GGA-PBE predicts that a neutral vacant Cu site in Li-Ag-Cu-Bi compound Li4AgCuBi2 in R3m, No. 160 (32-atom supercell, elemental reference states) (remark: doubtful) has a defect formation energy of -0.43 eV.
PET-OMat-S+D3(BJ) (machine-learned potential) predicts that the (110) surface of rock-salt NaF in Fm-3m (11.3 Å film) has a surface energy of 0.89 J/m².
PET-OMat-S (machine-learned potential) gives a (010)-oriented surface of chromium iron telluride CrFeTe2 in Imm2, No. 44 (thickness t = 17.1 Å) a surface energy of 0.67 J/m².
DFT-LDA predicts that the neutral C interstitial in rock-salt hafnium nitride in Fm-3m, No. 225 (N-rich limit, 32-atom supercell) has a defect formation energy of 4.63 eV.
r²SCAN predicts that the (10-10) surface of wurtzite CdO in P63mc (15.7 Å film) has an ionization potential of 5.67 eV.
GGA-PBEsol gives a neutral vacant Na site in sodium chloride (54-atom supercell) a mean outward shift of the defect site's first shell of neighbours of 0.099 Å and a largest shift of a host atom of 0.099 Å.
rev-vdW-DF2 gives a two-dimensional (2D) nanosheet of PdPtSe2S2 in P-1, No. 2 (layer count 1) an ionization potential of 5.51 eV.
GGA-PBEsol predicts that a (100)-oriented surface of hafnium zirconium titanium nitride HfZrTi4N6 in C2/m, No. 12 (thickness t = 4.6 Å) has a density of states within about 0.2 eV of the Fermi level of 0.501 states/eV per atom.